Computed values

## hafnium germanide Hf2Ge [I4/mcm]
OFR2 results
remark: doubtful: it includes the strain energy of another functional's geometry
heat of formation: -0.69 eV/atom

## potassium cadmium arsenide KCdAs [P4/nmm], (100) surface plane, 4.5 Å slab
hybrid DFT (HSE06) results
ionization energy: 2.59 eV